Crystal & Symmetry & Case & Theory & Remark & Result & measured \\
\hline
ThCo2Ga3(10-11) slab & P6/mmm, No. 191 & - & r2SCAN & - & surface energy γ 1.6 J m⁻² & - \\
MgIn5O8 & F-43m & (100) surface & r2SCAN & - & electron work function 3.6 eV & - \\
AlGeSe(0001) slab & R-3m, No. 166 & - & r2SCAN & - & ionization energy 4.6 eV & - \\
MgZn3Te4 & I-42m, No. 121 & - & r2SCAN & - & r2SCAN electron-phonon coupling constant λ at a doping of 0.05 holes per atom 0.21; r2SCAN ω_ln for hole doping of 0.05 per atom 9.2 meV; anisotropic T_c at a doping of 0.05 holes per atom (r2SCAN) 0.0 K; superconducting T_c at 0.05 holes/atom (r2SCAN) 0.0 K & - \\
PrNHCl(0001) slab & P63mc, No. 186 & - & r2SCAN+rVV10 & may be polar & surface energy γ 0.9 J m⁻² & - \\
cobalt antimony sulfide & P213, No. 198 & - & r2SCAN & - & calculated density 7.12 g/cc; formation energy with respect to competing phases 21 meV atom⁻¹; E_coh 3.73 eV per atom & density = 7.08 g/cm³ (ullmannite type, 298 K, high-pressure modification, X-ray density) \\
Fe13Co3 & P4/mmm, No. 123 & - & r2SCAN & - & photon-energy span of the hyperbolic band 0.00 eV; CIELAB chroma C*_ab 1; lightness L* 77; a* 1; b* value 0.0; minimum plasma frequency over polarization directions 5.90 eV & - \\
Sc4Ni4Ge7 & I4/mmm, No. 139 & - & r2SCAN, from the optical spectrum & - & free-carrier plasma frequency ω_p 2.39 eV & - \\
Zr2CS & R-3m & spin-orbit: if heavy & r2SCAN & - & r2SCAN logarithmically averaged phonon energy ħω_log, with the spin-orbit coupling correction if any 25.2 meV; clean-limit London penetration depth (r2SCAN, with any spin-orbit correction) 69 nm; coherence length ξ of the defect-free superconductor from r2SCAN, with any correction for spin-orbit interaction 1887 nm; r2SCAN λ⟨ω²⟩ with spin-orbit correction where applied 383 meV²; clean-limit depairing current density 1.11 MA/cm² & - \\
HfZr(0001) slab & P-6m2, No. 187 & - & r2SCAN & - & surface energy γ 2.1 J m⁻² & - \\
CdSiN2 & Pna21, No. 33 & - & r2SCAN+rVV10 & - & shear modulus G 96 GPa; Young's modulus 248 GPa & - \\
FePt2 & I4/mmm & - & r2SCAN & - & shear modulus G 85 GPa; Young's modulus 228 GPa & - \\
corundum-type Mg4Nb2O9 & - & - & a learned potential, quasi-harmonic to first order, on a structure that the potential relaxed and DFT didn't & - & axial thermal expansivity (1/c)(dc/dT) at 300 K from an ML potential 9.4 ×10⁻⁶ K⁻¹ & - \\
Ca3Al3NbSi2O14 & P321, No. 150 & - & r2SCAN & - & formation energy from the elements -3.3 eV per atom & - \\
IrCu3 & Pm-3m, No. 221 & - & r2SCAN & - & photon-energy span of the hyperbolic band 0.00 eV; CIELAB chroma C*_ab 6; lightness L* 83; a* 2; b* value 6; minimum plasma frequency over polarization directions 5.27 eV & - \\
SrHf(BO3)2 & R-3, No. 148 & - & PBE0 & - & calculated electronic band gap 7.8 eV & - \\
BeCdSn2P4(103) slab & I-4, No. 82 & - & r2SCAN+rVV10 & may be polar & surface energy γ 1.0 J m⁻² & - \\
Ba2GaGeN & P21/m, No. 11 & - & r2SCAN with the gap of HSE06, with independent particles & - & thin-film extinction coefficient (k) at λ = 248 nm 1.69; film RI at 248 nm 2.10 & - \\
Ba3CrO6 & Cmc21, No. 36 & - & HSE06 & - & calculated minimum direct band gap 1.86 eV; calculated fundamental gap including spin–orbit effects 1.85 eV & - \\
SrRh2Ge2 & I4/mmm, No. 139 & - & r2SCAN & - & volume 19 Å3/atom & - \\
o-zirconium(IV) nitride & - & - & r2SCAN & - & r2SCAN-BTE κ_l ∥ a at 300 K 3.04 W/m-K; κ_L along b at 300 K (r2SCAN, phonon BTE) 8.07 W/m-K; c-axis lattice thermal conductivity at 300 K from the Boltzmann transport equation with r2SCAN 4.03 W/m-K; Λ_50 at 300 K (phonon BTE, r2SCAN) 11.7 nm; isotopically pure average lattice thermal conductivity at 300 K (r2SCAN, BTE) 5.13 W/m-K; fractional four-phonon contribution to the inverse lifetime of heat-carrying phonons at 300 K from Boltzmann transport theory at the r2SCAN level 7.3 % & - \\
MgBe2P2 & P-3m1, No. 164 & - & r2SCAN+rVV10 & - & calculated electronic band gap 1.0 eV & - \\
orthorhombic SRO & - & - & r2SCAN & - & minimum plasma frequency over polarization directions 2.92 eV; second-largest principal plasma energy ħω_p as a fraction of the largest 0.95; integrated solar absorptance A_sol of an optically flat surface 68 %; visible light transmittance of a film 10 nm thick 70 %; plasmonic quality factor −ε_1/ε_2 at 633 nm 0.00; reflectivity at 633 nm 21 % & - \\
Ni3In & P63/mmc, No. 194 & - & r2SCAN, with independent particles & - & thin-film extinction coefficient (k) at λ = 365 nm 2.05; film RI at 365 nm 1.75 & - \\